Crystal, Space group, Functional, Result
tetragonal La8GeP5, No. 82, r2SCAN+rVV10, average Bader volume of La 23.5 Å^3; average Bader volume of Ge 32.6 Å^3; average Bader volume of P 29.8 Å^3
hexagonal LaRh, No. 194, r2SCAN meta-GGA, average Bader volume of La 23.0 Å^3; average Bader volume of Rh 26.5 Å^3
orthorhombic CsAcHgSe3, No. 63, r2SCAN+rVV10, average Bader volume of Cs 38.9 Å^3; average Bader volume of Hg 25.7 Å^3; average Bader volume of Ac 25.4 Å^3; average Bader volume of Se 39.3 Å^3
VFePd4, P4/mmm, r2SCAN meta-GGA, average Bader volume of V 10.3 Å^3; average Bader volume of Fe 10.7 Å^3; average Bader volume of Pd 16.3 Å^3
tetragonal Ti2Ta2Ir, No. 139, r2SCAN meta-GGA, average Bader volume of Ti 10.2 Å^3; average Bader volume of Ta 19.3 Å^3; average Bader volume of Ir 22.9 Å^3
Cr2O3F, Imma, r2SCAN+U, average Bader volume of Cr 7.3 Å^3; average Bader volume of O 11.6 Å^3; average Bader volume of F 10.9 Å^3
Y2Ni4SnGe3, P-4m2, r2SCAN meta-GGA, average Bader volume of Y 15.3 Å^3; average Bader volume of Ni 15.0 Å^3; average Bader volume of Sn 19.6 Å^3; average Bader volume of Ge 18.3 Å^3
CuInHfS3, P21/m, r2SCAN meta-GGA, average Bader volume of Cu 12.1 Å^3; average Bader volume of In 27.9 Å^3; average Bader volume of Hf 12.2 Å^3; average Bader volume of S 26.3 Å^3
Ti10CuSb5, I422, r2SCAN meta-GGA, average Bader volume of Ti 12.8 Å^3; average Bader volume of Cu 18.5 Å^3; average Bader volume of Sb 28.0 Å^3
monoclinic CsBiCd2Br8, No. 12, r2SCAN+rVV10, average Bader volume of Cs 40.6 Å^3; average Bader volume of Bi 21.9 Å^3; average Bader volume of Cd 21.1 Å^3; average Bader volume of Br 39.0 Å^3
KLiNp2Cl8, P-1, r2SCAN+U, average Bader volume of K 21.1 Å^3; average Bader volume of Li 4.2 Å^3; average Bader volume of Np 21.6 Å^3; average Bader volume of Cl 36.0 Å^3
monoclinic Sr6ZnIn3, No. 11, r2SCAN meta-GGA, average Bader volume of Sr 24.7 Å^3; average Bader volume of Zn 49.3 Å^3; average Bader volume of In 52.1 Å^3
orthorhombic La3IrIn, No. 65, r2SCAN meta-GGA, average Bader volume of La 26.7 Å^3; average Bader volume of Ir 32.1 Å^3; average Bader volume of In 41.3 Å^3
monoclinic Pu3Ga4Al7, No. 12, r2SCAN meta-GGA, average Bader volume of Pu 22.3 Å^3; average Bader volume of Ga 24.7 Å^3; average Bader volume of Al 14.2 Å^3
orthorhombic NbV2B, No. 63, r2SCAN meta-GGA, average Bader volume of Nb 15.5 Å^3; average Bader volume of V 11.3 Å^3; average Bader volume of B 12.0 Å^3
monoclinic Mg13Fe, No. 12, r2SCAN meta-GGA, average Bader volume of Mg 16.1 Å^3; average Bader volume of Fe 82.0 Å^3
RbNa2TlI4, P2/m, r2SCAN+rVV10, average Bader volume of Rb 29.0 Å^3; average Bader volume of Na 10.5 Å^3; average Bader volume of Tl 34.6 Å^3; average Bader volume of I 56.1 Å^3
monoclinic Ac5As2O10Cl, No. 12, r2SCAN meta-GGA, average Bader volume of Ac 22.4 Å^3; average Bader volume of As 16.4 Å^3; average Bader volume of O 15.4 Å^3; average Bader volume of Cl 31.6 Å^3
Cs2RbCa2F7, I4/mmm, r2SCAN meta-GGA, average Bader volume of Cs 35.2 Å^3; average Bader volume of Rb 26.0 Å^3; average Bader volume of Ca 11.3 Å^3; average Bader volume of F 16.8 Å^3
tetragonal Y5Rh4Zn, No. 123, r2SCAN meta-GGA, average Bader volume of Y 15.1 Å^3; average Bader volume of Rh 26.0 Å^3; average Bader volume of Zn 25.0 Å^3
tetragonal Sr2CaIrO6, No. 87, r2SCAN meta-GGA, average Bader volume of Sr 17.0 Å^3; average Bader volume of Ca 10.6 Å^3; average Bader volume of Ir 10.3 Å^3; average Bader volume of O 13.7 Å^3
tetragonal Y3PN5, No. 140, r2SCAN meta-GGA, average Bader volume of Y 12.4 Å^3; average Bader volume of P 3.4 Å^3; average Bader volume of N 13.8 Å^3
tetragonal Ag2ZnBr4, No. 121, r2SCAN+rVV10, average Bader volume of Ag 24.5 Å^3; average Bader volume of Zn 13.8 Å^3; average Bader volume of Br 35.2 Å^3
orthorhombic C12H12DyNaO12, No. 20, r2SCAN+rVV10, average Bader volume of Na 8.7 Å^3; average Bader volume of Dy 12.8 Å^3; average Bader volume of H 4.0 Å^3; average Bader volume of C 8.3 Å^3; average Bader volume of O 16.4 Å^3
tetragonal PrMn2Si2, No. 139, r2SCAN meta-GGA, average Bader volume of Pr 20.1 Å^3; average Bader volume of Mn 14.0 Å^3; average Bader volume of Si 21.1 Å^3
YPaSe4, C2/m, r2SCAN+rVV10, average Bader volume of Y 15.3 Å^3; average Bader volume of Pa 20.0 Å^3; average Bader volume of Se 36.4 Å^3
Cs3Co(NO2)6, Fm-3, r2SCAN+U, average Bader volume of Cs 35.7 Å^3; average Bader volume of Co 7.9 Å^3; average Bader volume of N 6.9 Å^3; average Bader volume of O 16.4 Å^3
cubic Cs2RbZnF6, No. 225, r2SCAN meta-GGA, average Bader volume of Cs 34.8 Å^3; average Bader volume of Rb 22.8 Å^3; average Bader volume of Zn 7.4 Å^3; average Bader volume of F 15.5 Å^3
rhombohedral Rb4CdSb2, No. 166, r2SCAN+rVV10, average Bader volume of Rb 35.6 Å^3; average Bader volume of Cd 43.2 Å^3; average Bader volume of Sb 68.7 Å^3
trigonal Y4In2CN, No. 164, r2SCAN meta-GGA, average Bader volume of Y 16.1 Å^3; average Bader volume of In 37.6 Å^3; average Bader volume of C 19.8 Å^3; average Bader volume of N 17.2 Å^3
monoclinic HfTiSi2, No. 11, r2SCAN meta-GGA, average Bader volume of Hf 14.2 Å^3; average Bader volume of Ti 11.0 Å^3; average Bader volume of Si 19.2 Å^3
monoclinic Ca2Sb2S5, No. 14, r2SCAN+rVV10, average Bader volume of Ca 13.6 Å^3; average Bader volume of Sb 24.5 Å^3; average Bader volume of S 29.9 Å^3